{"formula": "CuFeCrSe4", "sg": "P4122", "xc": "DFT (r2SCAN)", "elastic constant (C11) [GPa]": 118, "elastic constant (C12) [GPa]": 50.7, "elastic constant (C13) [GPa]": 56.9, "elastic constant (C33) [GPa]": 114, "elastic constant (C44) [GPa]": 32.9, "elastic constant (C66) [GPa]": 27.8}
{"formula": "Y₈GeSb₃Te₄", "sg": "R3̄m", "xc": "r²SCAN+rVV10", "elastic constant (C11) [GPa]": 119, "elastic constant (C12) [GPa]": 34.0, "elastic constant (C13) [GPa]": 47.4, "elastic constant (C33) [GPa]": 100, "elastic constant (C44) [GPa]": 56.0, "elastic constant (C14) [GPa]": -20.2}
{"formula": "NiTeSe", "sg": "P3m1", "xc": "r²SCAN+rVV10", "elastic constant (C11) [GPa]": 158, "elastic constant (C12) [GPa]": 53.9, "elastic constant (C13) [GPa]": 33.4, "elastic constant (C33) [GPa]": 60.1, "elastic constant (C44) [GPa]": 15.6, "elastic constant (C14) [GPa]": -10.5}
{"formula": "Mg₂Rh₂Ga₃", "sg": "C2/m", "xc": "DFT (r2SCAN)", "elastic constant (C44) [GPa]": 80.3, "elastic constant (C55) [GPa]": 37.9, "elastic constant (C66) [GPa]": 49.9, "elastic constant (C15) [GPa]": 11.3, "elastic constant (C25) [GPa]": 0.9, "elastic constant (C35) [GPa]": 22.4}
{"formula": "Ba₅P₂O₂", "sg": "Ima2", "xc": "r²SCAN+rVV10", "elastic constant (C44) [GPa]": 23.4, "elastic constant (C55) [GPa]": 15.8, "elastic constant (C66) [GPa]": 20.0}
{"formula": "Ca₅Hg₃", "sg": "I4/mcm", "xc": "DFT (r2SCAN)", "elastic constant (C11) [GPa]": 38.6, "elastic constant (C12) [GPa]": 31.2, "elastic constant (C13) [GPa]": 28.6, "elastic constant (C33) [GPa]": 33.9, "elastic constant (C44) [GPa]": 16.6, "elastic constant (C66) [GPa]": 15.5}
{"formula": "YCuO₃", "sg": "Pnma", "xc": "DFT (r2SCAN)", "elastic constant (C11) [GPa]": 158, "elastic constant (C12) [GPa]": 142, "elastic constant (C13) [GPa]": 77.6, "elastic constant (C22) [GPa]": 322, "elastic constant (C23) [GPa]": 111, "elastic constant (C33) [GPa]": 220}
{"formula": "Ca3Hf3WN8", "sg": "R-3m", "xc": "DFT (r2SCAN)", "elastic constant (C11) [GPa]": 399, "elastic constant (C12) [GPa]": 89.5, "elastic constant (C13) [GPa]": 66.7, "elastic constant (C33) [GPa]": 316, "elastic constant (C44) [GPa]": 100, "elastic constant (C14) [GPa]": -6.6}
{"formula": "Mn₂Nb₂O₇", "sg": "C2/m", "xc": "r²SCAN+U", "elastic constant (C11) [GPa]": 229, "elastic constant (C12) [GPa]": 94.9, "elastic constant (C13) [GPa]": 100, "elastic constant (C22) [GPa]": 101, "elastic constant (C23) [GPa]": 77.6, "elastic constant (C33) [GPa]": 162}
{"formula": "La2AgPdO6", "sg": "P-1", "xc": "DFT (r2SCAN)", "elastic constant (C45) [GPa]": -1.0, "elastic constant (C46) [GPa]": -1.6, "elastic constant (C56) [GPa]": -0.2}
{"formula": "Pb₃O(OH)₂I₂", "sg": "C2/m", "xc": "DFT (r2SCAN)", "elastic constant (C11) [GPa]": 17.6, "elastic constant (C12) [GPa]": 12.4, "elastic constant (C13) [GPa]": 8.8, "elastic constant (C22) [GPa]": 58.5, "elastic constant (C23) [GPa]": 10.8, "elastic constant (C33) [GPa]": 24.4}
{"formula": "NiRhTe₄", "sg": "C2/m", "xc": "r²SCAN+rVV10", "elastic constant (C44) [GPa]": 24.9, "elastic constant (C55) [GPa]": 25.9, "elastic constant (C66) [GPa]": 32.6, "elastic constant (C15) [GPa]": -8.5, "elastic constant (C25) [GPa]": -15.0, "elastic constant (C35) [GPa]": -22.1}